Simulation summary

Formula  Symmetry  System  Functional  Lowest q = 0 optical phonon frequency ν_opt (minus sign if imaginary) [cm^-1]  Mean high-frequency relative permittivity
YScGaN₃  P3m1  same cell size and shape as YScInN₃  LDA  13.49  9.997